DFT results

Formula & Space group & System & Method & Remark & Result \\
\hline
P$_{4}$PdSr$_{3}$ & Immm & - & r2SCAN & - & lattice parameter a 4.677 angstrom; b-axis lattice constant 5.511 angstrom; cell parameter along the c axis 15.26 angstrom; density 4.163 g/cm³; mean nearest-neighbor separation 2.584 angstrom; minimum nearest-neighbour distance 2.242 angstrom \\
Ag$_{2}$AuS$_{2}$(101) slab & I4/mmm & 10.8 Å film & vdW-DF-C09 & - & electron work function 5.45 eV \\
SiTiZr & - & film, in (001) orientation,, about 7 Å thick (on the ordered crystal's own axes), with Hf for the outermost Zr & LDA & - & calculated E$_{gap}$ 0.00 eV \\
Ag$_{4}$ScY & P4/mmm & - & PBEsol & - & electronic density of states near the Fermi level (within about 0.4 eV) 0.426 states/eV per atom \\
CoH$_{6}$LaSr & F$\bar{4}$3m & - & PBEsol & - & heat of formation -0.55 eV atom⁻¹ \\
AsCsH(010) slab & C2/m & 14.1 Å film & HSE06 & - & calculated E$_{g}$^dir 0.759 eV \\
Ni$_{4}$W & I4/m & - & r2SCAN+rVV10 & - & electronic density of states near the Fermi level (within about 0.2 eV) 0.867 states/eV per atom \\
GeHgTe$_{4}$Tl$_{2}$(001) slab & I$\bar{4}$2m & 10.5 Å film & r2SCAN & doubtful & electron work function 5.07 eV \\
CuTaZn$_{2}$(110) slab & P4mm & 4.0 Å film & r2SCAN & - & electronic density of states near the Fermi level (within about 0.2 eV) 0.571 states/eV per atom \\
Rh$_{2}$YZn$_{2}$(100) slab & P4/mbm & 14.4 Å film & HSE06 & doubtful: it includes the strain energy of another functional's geometry & γ$_{surf}$ 1.74 J/m^2 \\
HfSn4SSe9 & Cm & - & r2SCAN+D3(BJ) & - & cell volume per atom 25.9 A^3/atom \\
PPt$_{6}$Y$_{2}$(0001) slab & R$\bar{3}$m & 17.0 Å film & HSE06 & doubtful: it includes the strain energy of another functional's geometry & γ$_{surf}$ 0.99 J/m^2 \\